{"formula": "aqueous cleavage of the Sn-O bond of Sn(OH)3-OIn(OH)2(H2O) (a cluster model of an oxide of In, Ga, Zn or Sn, such as IGZO or ITO) by HF with H3O⁺", "case": "pathway with the new ligand coordinating to the metal first, 3 additional explicit waters, preformed etchant complex at 1 mol/L", "xc": "r2SCAN-D4/SMD//B3LYP-D4", "remark": "this method missed its lab check; the change with temperature is unreliable; the metal has fewer neighbors than in many solids, so may react far more easily than its film; the metal may hold too few waters; ωB97M-V's barriers on metals are below measured ones; forms with a further bridge, which can be much lower, were left out", "lg(k/s⁻¹) per bond from Eyring theory at 80 °C and c(preassociated etchant) = 1 mol/L": 4.9}
{"formula": "HF2⁻-mediated Si–N bond scission in the SiCN model cluster SiF3-N(CH3)2 in water", "case": "1 M etchant, 3 more waters treated explicitly, associative channel", "xc": "ωB97M-V/C-PCM//B3LYP-D4", "remark": "this method missed its lab check; the change with temperature is unreliable; ωB97M-V's Si-N barriers are far below those from measured etch rates", "common logarithm of the transition-state theory (TST) rate per bond per second in 1 molar etchant at 80 °C": 5.5}
{"formula": "the aqueous cleavage of the Si-Ge bond of Si(GeH3)(OH)2-GeH3 (a cluster model of SiGe) by HF2⁻", "case": "1 further explicit water, etchant at 1 mol/L, associative path", "xc": "r2SCAN-D4/SMD//B3LYP-D4", "remark": "this method missed its lab check; the change with temperature is unreliable; with so few waters the barrier may be far off; ωB97M-V's barriers for Ge and SiGe are far above those from measured etch rates", "common logarithm of the transition-state theory (TST) rate per bond per second in 1 molar etchant at 80 °C": 5.0}
{"formula": "aqueous cleavage of the Si-C bond of Si(OH)2F-CH2SiH3 (a cluster model of SiC or SiCO) by OH⁻ with N(CH3)4⁺", "case": "3 additional explicit water molecules, 1 M preassociated etchant, associative pathway", "xc": "PBE0-D3(BJ)/SMD//B3LYP-D4", "remark": "this method missed its lab check; the change with temperature is unreliable", "lg(k/s⁻¹) per bond from Eyring theory at 80 °C and c(preassociated etchant) = 1 mol/L": -4.8}
{"formula": "Si–N bond-breaking reaction between H3PO4 and SiF3-N(SiH3)2 (silicon nitride in the cluster approximation) under aqueous conditions", "case": "1 M etchant, 6 more waters treated explicitly, associative channel", "xc": "PBE0-D3(BJ)/SMD//B3LYP-D4", "remark": "this method missed its lab check; the change with temperature is unreliable; ωB97M-V's Si-N barriers are far below those from measured etch rates", "common logarithm of the transition-state theory (TST) rate per bond per second in 1 molar etchant at 80 °C": 5.6, "common logarithm of the transition-state theory (TST) rate per bond per second in 1 molar etchant at 160 °C": 5.1}
{"formula": "cleavage of the Si–N bond of SiF2-NH in cyclic SiF2NH(SiH2NH)3, a cluster model for silicon nitride, by aqueous HF2⁻", "case": "1 M etchant, 3 more waters treated explicitly, associative channel", "xc": "PBE0-D3(BJ)/SMD//B3LYP-D4", "remark": "this method missed its lab check; the change with temperature is unreliable; ωB97M-V's Si-N barriers are far below those from measured etch rates", "common logarithm of the transition-state theory (TST) rate per bond per second in 1 molar etchant at 80 °C": 5.7}
{"formula": "breaking of the Si-O bond in a cluster model of SiO2, Si(OSiH3)2F-OSiH3, on reaction with H2SO4 in the aqueous phase", "case": "3 additional explicit water molecules, 1 M preassociated etchant, associative pathway", "xc": "ωB97M-V/SMD//B3LYP-D4", "remark": "this method missed its lab check; the change with temperature is unreliable", "lg(k/s⁻¹) per bond from Eyring theory at 80 °C and c(preassociated etchant) = 1 mol/L": 0.3, "lg(k/s⁻¹) per bond from Eyring theory at 160 °C and c(preassociated etchant) = 1 mol/L": 0.6}
{"formula": "the aqueous cleavage of the Si-Sb bond of SiH2(OH)-SbH2 (a cluster model of antimony-doped silicon) by acid hydrolysis with H3O⁺", "case": "3 further explicit waters, etchant at 1 mol/L, associative path", "xc": "PBE0-D3(BJ)/SMD//B3LYP-D4", "remark": "this method missed its lab check; the change with temperature is unreliable; probably too high, as the hydronium must stay beside the bond", "common logarithm of the transition-state theory (TST) rate per bond per second in 1 molar etchant at 80 °C": -4.0, "common logarithm of the transition-state theory (TST) rate per bond per second in 1 molar etchant at 160 °C": -2.3}
{"formula": "combined attack of H3PO4 and H3O⁺ on a Si(OSiH3)3-OSiH3 cluster representing SiO2 with Si–O bond rupture in aqueous medium", "case": "3 additional explicit water molecules, 1 M preassociated etchant, associative pathway", "xc": "PBE0-D3(BJ)/SMD//B3LYP-D4", "remark": "this method missed its lab check; the change with temperature is unreliable", "lg(k/s⁻¹) per bond from Eyring theory at 80 °C and c(preassociated etchant) = 1 mol/L": -1.3, "lg(k/s⁻¹) per bond from Eyring theory at 160 °C and c(preassociated etchant) = 1 mol/L": -0.8}
{"formula": "the aqueous cleavage of the Si-Ge bond of Si(GeH3)(OH)2-GeH3 (a cluster model of SiGe) by HF", "case": "6 further explicit waters, etchant at 1 mol/L, associative path", "xc": "LC-ωPBE-D3(BJ)/SMD//B3LYP-D4", "remark": "this method missed its lab check; the change with temperature is unreliable; ωB97M-V's barriers for Ge and SiGe are far above those from measured etch rates", "common logarithm of the transition-state theory (TST) rate per bond per second in 1 molar etchant at 80 °C": 1.2}
{"formula": "cleavage of Hf-O in Hf(OH)3-OY(OH)2(H2O) (cluster model for doped/mixed HfO2) by HCl, in water", "case": "pathway with the new ligand coordinating to the metal first, 3 additional explicit waters, preformed etchant complex at 1 mol/L", "xc": "LC-ωPBE-D3(BJ)/SMD//B3LYP-D4", "remark": "this method missed its lab check; the change with temperature is unreliable; the metal has fewer neighbors than in many solids, so may react far more easily than its film; the metal may hold too few waters; ωB97M-V's barriers on metals are below measured ones; forms with a further bridge, which can be much lower, were left out", "lg(k/s⁻¹) per bond from Eyring theory at 80 °C and c(preassociated etchant) = 1 mol/L": 3.5}
{"formula": "the aqueous oxidation of the Si-H bond of SiH(GeH3)(OH)-H (a cluster model of SiGe) by HO2⁻", "case": "3 further explicit waters, etchant at 1 mol/L, multistep oxidation", "xc": "ωB97M-V/C-PCM//B3LYP-D4", "remark": "this method missed its lab check; the change with temperature is unreliable; probably too high, as this functional overestimates saddles with a long O-O bond", "common logarithm of the transition-state theory (TST) rate per bond per second in 1 molar etchant at 80 °C": 3.9}